With r2SCAN, we obtain for La11Rh4Ag9 (Cmmm) a ΔE_f of -0.45 eV per atom.
With r2SCAN, we obtain for IrPTe (Pca21) a ΔE_f of -0.58 eV per atom.
Calculations on VMo2Cr6 (C2/m) with r2SCAN yield a ΔE_f of 0.07 eV per atom.
Calculations on ScCo2NiB (P4/mmm) with r2SCAN yield a ΔE_f of -0.34 eV per atom.